Simulation summary

compound, space group, case, experiment, functional, remark, result
MoW2O9, #65, -, -, HSEsol, -, "calculated direct gap E_g,dir 1.978 eV"
Pb2TiZrO6, #225, -, -, PBE, -, calculated energy band gap 2.44 eV
TaNbO4, #65, -, -, PBE, -, heat of formation -2.56 eV/atom
Ni4AgCuBi2, #6, -, -, PET-OMat-S (machine-learned potential), doubtful: it relaxed to a cell whose proportions differ from the given one's by over 8%, bulk modulus K 86 GPa
MgSnTa2O8, #38, -, -, SevenNet-l3i5 (machine-learned potential), -, mean atomic volume 14.2 Å³ per atom
rock salt magnesium monosulfide, #225, -, -, HSE06, -, "calculated direct gap E_g,dir 4.926 eV"
Ti4CN3, Cmmm, -1% biaxial strain in the (001) plane, -, r²SCAN+rVV10, -, DOS within ~0.2 eV of E_F 0.353 states/eV per atom
spinel CuRh4FeS8, -, -, -, LDA, -, DOS within ~0.4 eV of E_F 0.485 states/eV per atom; spin polarization P close to the Fermi level -7.76 %; maximum site-projected spin moment 2.623 μ_B
L12 ScAl3, Pm-3m, +1.5% biaxial strain in the (001) plane, -, PET-OMat-S (machine-learned potential), without LO-TO splitting, highest Γ-point phonon frequency 324 cm^-1
RuCo3Si4, R3, -, -, TPSS, -, DOS within ~0.2 eV of E_F 0.480 states/eV per atom; spin polarization P close to the Fermi level -60.92 %; maximum site-projected spin moment 0.317 μ_B
LiCo6B4, #187, -, -, WC, "doubtful: the average over energy may be far from the value at the Fermi level itself, and can even change the other way", DOS within ~0.4 eV of E_F 0.811 states/eV per atom
cuprite (red copper oxide), -, -1.5% uniaxial strain along [111], unstrained Cu2O (Pn-3m): band gap = 2.2 eV (direct), HSEsol, -, calculated energy band gap 2.04 eV